Calculated properties

## TaVGe in P-62m
DFT (r2SCAN) results
magnetic moment: 0.4 μ_B/atom

## WMnFeAl in F-43m, (110) surface, 4.1 Å film
DFT-PBEsol results
magnetic moment: 0.5 μ_B/atom

## VMnRbBr6(11-20) surface in P312, 6.7 Å film
DFT (r2SCAN) results
magnetic moment: 0.8 μ_B/atom

## CoCr3(0 0 1) surface in Cmcm, 4.0 Å film
DFT (r2SCAN) results
remark: doubtful
magnetic moment: 0.5 μ_B/atom